With PBEsol on HSE06 geometries, we obtain for the Mg_B-C_N associate in c-BN (charge +1, spin 1/2, about C1 symmetry, nucleus: B with 4 N at 1.53 to 1.56 Å, 1.53 Å from the atom with the most spin, mean of 2 alike) (remark: probably depends on the cell's size) an isotropic ¹¹B hyperfine coupling a of -7.30 MHz, an axial ¹¹B hyperfine coupling b (A∥ = a + 2b) of 1.03 MHz, a quadrupole coupling eQVzz/h of ¹¹B of -0.32 MHz and a net spin on the atom (in its Voronoi cell) of 0.002 electrons.